First-principles data

Compound & Symmetry & System & Theory & Calculated direct band gap [eV] \\
\hline
GaIn$_{2}$N$_{3}$ & #164 & at 20 GPa & HSE06 & 2.497 \\